Within PBEsol ΔSCF on r2SCAN+rVV10 geometries, a surface Cu atom (bonded to 9 Cu, and to Hf of the adsorbate; 0.1 Å below the adsorbate-free surface's top heavy atom) beside the adsorbed product of the step HfCl4 → HfCl3* + Cl* on clean Cu(111) (adsorbate coverage of 1.14 per nm²) (remark: its lab check passed, but had no case like this; the product may have lower forms) is found to have an E_B(Cu 2p3/2) (E_F = 0, calibrated to one experimental line) of 933.26 eV and an E_B(Cu 2p3/2) − E_B(substrate Cu 2p3/2) of 0.44 eV.